{"compound": "WSb2O6", "space_group": "P-1", "method": "r2SCAN", "m*_DOS (electrons) [m₀]": 1.7, "300 K effective density of conduction-band states NC [per cm³]": 5.5e+19, "energy separation to the next conduction band [eV]": 0.65, "hole effective mass [m₀]": 1.4, "hole density-of-states effective mass [m₀]": 3.0, "valence band effective density of states Nv at 300 K [per cm³]": 1.3e+20}